Sn2GePb in #12; PBEsol; unit cell dimension a 7.786 Å; lattice parameter b 4.510 Å; unit-cell edge length c 15.31 Å; density 6.484 g cm⁻³; average nearest-neighbor distance 2.736 Å; average distance d_avg from Pb to the 4 nearest atoms 2.919 Å
Au2Cu in I4/mmm, (001) surface, 11.4 Å film; r2SCAN+rVV10 (remark: doubtful: it includes the strain energy of another functional's geometry); surface energy σ 1.11 J m-2
In8Ag4Sr in #12; PBEsol; DOS within ~0.4 eV of E_F 0.327 states/eV per atom
Bi3Hg4Ba4K4Sb in #215; LDA (remark: doubtful: it includes the strain energy of another functional's geometry); mixing energy relative to KBaHgBi and KBaHgSb in the F-43m structure 0.059 meV atom⁻¹
copper(II) selenate in #15, neutral copper vacancy (V_{Cu}), 36-site supercell; HSE06; computed energy of the lowest unoccupied state relative to the highest occupied state 0.097 eV; net spin magnetisation per cell 3 μ_B; highest spin magnetic moment among all atomic sites 0.772 μ_B
BiNiAu in #216, neutral bismuth vacancy (V_{Bi}), 24-atom supercell, elemental reference states; PET-MAD-S 1.6 (machine-learned potential); defect formation energy 2.72 eV
W2NbS3Te3 in #8, isolated sheet, number of layers: 1; HSE06 (remark: doubtful); vacuum work function 5.04 eV
InNi2Zr2 in #65, (100) surface, film thickness 7.8 Å; WC (remark: doubtful: it includes the strain energy of another functional's geometry); surface energy σ 2.12 J m-2
K2RbBr3 in #1; PET-OMAD-S+D3(BJ) (machine-learned potential); B_0 17 GPa
SnCuPd4 in #12, (010) surface, film thickness 12.9 Å; r2SCAN (remark: doubtful); DOS within ~0.2 eV of E_F 0.386 states/eV per atom
Al2InY5 in #69, neutral antisite aluminum on the yttrium sublattice (Al_{Y}) (4-fold site), 32-site supercell; PBEsol; DOS within ~0.4 eV of E_F 1.047 states/eV per atom
BaTiO3 in P21/m; HISS; computed smallest valence-to-conduction band gap at the same k-point 6.134 eV; vs observed: BaTiO3 (tetragonal, P4mm): smallest direct gap 3.13 eV (single crystal, 298 K, from k^2 extrapolation, optical absorption edge)
Zn2HgS3, slab model of the (11-20) surface, about 8 Å thick, orientation given in the ordered crystal's axes, with selenium in place of the outermost sulfur; TASK; computed smallest valence-to-conduction band gap at the same k-point 2.631 eV
Zn2HgCdS4 in #111, neutral mercury vacancy (V_{Hg}), 32-atom supercell, elemental reference states; SevenNet-l3i5 (machine-learned potential); defect formation energy 1.94 eV
Al4Nb2Hf in #139; PBEsol+DMFT; largest persistent d-electron local moment in the paramagnet 0.029 μ_B; largest instantaneous d-shell magnetic moment 1.747 μ_B; quasiparticle mass renormalisation 1.073
gadolinium ditelluride in #129, (100) surface, film thickness 8.8 Å; r2SCAN; total magnetic moment per atom 2.33 Bohr magnetons per atom
PtSeTe in #11, (010) surface, film thickness 9.8 Å; LDA (remark: doubtful: it includes the strain energy of another functional's geometry); surface energy σ 1.16 J m-2
AgYS2 in #156, (11-20) surface, film thickness 10.0 Å; LDA (remark: doubtful: it includes the strain energy of another functional's geometry); surface energy σ 0.73 J m-2
SrCuInSeS2 in Cmc21; PET-OMat-S (machine-learned potential); G_H 16.66 GPa; E_VRH 44.37 GPa; frequency of the highest optical mode at Γ in the computed cell 253.3 cm-1; mixing energy relative to SrCuInS3 and SrCuInSe3 in the Cmcm structure -4.581 meV atom⁻¹; polycrystalline Poisson's ratio ν (Hill average) 0.332; longitudinal sound velocity v_l (polycrystalline) 3.597 km/s
W5Nb4 in #139, (100) surface, film thickness 4.8 Å; HSE06; DOS within ~0.2 eV of E_F 1.022 states/eV per atom
Al3Au8La3 in #2, neutral lanthanum vacancy (V_{La}) (8-fold site), 28-site supercell; HSE06; DOS within ~0.4 eV of E_F 0.411 states/eV per atom
RuNbP in #62, (001) surface, film thickness 14.3 Å; LDA; DOS within ~0.2 eV of E_F 0.622 states/eV per atom
r-boron nitride, oxygen-on-nitrogen substitution (O_{N}), sublattice concentration 1/32; rVV10; substitution energy E_sub 1.38 eV
Ta2GeO6 in #9, indium-on-germanium substitution (In_{Ge}), sublattice concentration 1/4; PBEsol; computed energy of the lowest unoccupied state relative to the highest occupied state 0.369 eV